crystal & symmetry & theory & result & experiment \\
\hline
monoclinic HfGeF8 & C2/c, No. 15 & r2SCAN meta-GGA & volume per atom 13.7 Å3/atom & - \\
gamma-AlO(OH) & Cmc2_1, No. 36 & r2SCAN meta-GGA & ρ_calc 3.11 g cm⁻³; E_coh 5.39 eV atom⁻¹ & AlO(OH) (diaspore, Pnma): density 3.44 g/cm³ (single crystal) \\
lindbergite (MnC2O4·2H2O) & - & r2SCAN+U+rVV10 & magnetization M 0.00 Bohr magnetons per atom & - \\
Th4C2Cl5 & Immm & r2SCAN meta-GGA & ΔEf -1.61 eV atom⁻¹ & - \\
rock-salt NdTe & - & r2SCAN+rVV10 & ΔEf -1.69 eV atom⁻¹ & formation enthalpy -72 kcal/mol (298 K) \\
monoclinic Cd2Sb3Br & C2/c, No. 15 & r2SCAN+rVV10 & ΔEf -0.28 eV atom⁻¹ & - \\
orthorhombic CoPt3O6 & Cmmm, No. 65 & r2SCAN meta-GGA & volume per atom 11.1 Å3/atom & - \\
trigonal La2Hf2Ta2N5 & P-3m1, No. 164 & r2SCAN meta-GGA & ρ_calc 11.51 g cm⁻³; formation energy ΔEcp relative to the most competing phases 101 meV/atom; E_coh 6.97 eV atom⁻¹; density of states at the Fermi energy 0.29 per eV per atom & - \\
rhombohedral Gd2Pt17 & R-3m, No. 166 & DFT (PBE) & ρ_calc 18.11 g cm⁻³; formation energy ΔEcp relative to the most competing phases 49 meV/atom; E_coh 5.73 eV atom⁻¹; density of states at the Fermi energy 0.87 per eV per atom & - \\
Te8IBr & P1 & rev-vdW-DF2 & volume per atom 34.3 Å3/atom & - \\
tetragonal Pd3Bi & I4/mmm, No. 139 & r2SCAN meta-GGA & volume per atom 17.3 Å3/atom & - \\
monoclinic BaSrAt4 & Pm, No. 6 & r2SCAN+rVV10 & magnetization M 0.00 Bohr magnetons per atom & - \\
monoclinic LiRhTiO4 & Pm, No. 6 & HSE06 hybrid DFT & calculated direct gap Eg^dir 2.36 eV & - \\
tetragonal Rh2CoSn & I4/mmm, No. 139 & DFT (PBE) & ρ_calc 10.71 g cm⁻³; formation energy ΔEcp relative to the most competing phases 65 meV/atom; E_coh 5.10 eV atom⁻¹; density of states at the Fermi energy 1.08 per eV per atom & - \\
AgVSe2 & Cm & r2SCAN+rVV10 & magnetization M 0.50 Bohr magnetons per atom & - \\
CoPt4SnSe12 & C2/m & r2SCAN meta-GGA & volume per atom 22.5 Å3/atom & - \\